r2SCAN on HSE06 geometries gives a nearest-neighbor Li_Zn–Na_Zn pair in ZnO (charge -1, spin 1/2, about C1 symmetry, nucleus: Zn with 4 O at 1.95 to 1.99 Å, 1.99 Å from the atom with the most spin) a zinc-67 nuclear quadrupole coupling constant (NQCC) of 10.7 MHz and a Voronoi spin population of the atom of 0.012 electrons.